Computed values

HfReSe2Te2 (P-6m2)
functional: r2SCAN+rVV10
D(E) averaged from about 0.2 eV below to about 0.2 eV above E_F: 0.452 states/eV per atom

ZrNb₃C₂N₂ (#123), using the TiNb₃C₂N₂ cell parameters
functional: DFT (PBEsol)
D(E) averaged from about 0.2 eV below to about 0.2 eV above E_F: 0.346 states/eV per atom